Computed values

Formula  Case  Theory  Remark  Reacting Ru-C distance at the transition state (shorter of two) [Å]  Reacting Ru-C distance at the transition state (longer of two) [Å]
clean Ru(0001) surface  reaction RuCpEt(CO)2 → Ru(C5H5)Et(CO)* + CO* (RuCpEt(CO)2 = dicarbonyl(cyclopentadienyl)(ethyl)ruthenium) at a full inhibitor layer of aniline (bound by aniline → C6H6N* + ½ H2; 1.9 per nm²), lateral cell area: 1.57 nm²  r²SCAN+rVV10  the inhibitors move aside, over an unknown barrier  1.85  2.59